{"compound": "Cs4Cd2SeS3", "space_group": "Cm, #8", "method": "r²SCAN+D3(BJ)-ATM", "formation energy referenced to the Ibam phases of Cs2CdS2 and Cs2CdSe2 [meV/atom]": 1.630}